## AlPtSi [P4/nmm, No. 129], cell parameters taken from PtGaSi
HSE06 results
electronic density of states near the Fermi level (within about 0.2 eV): 0.268 states/eV per atom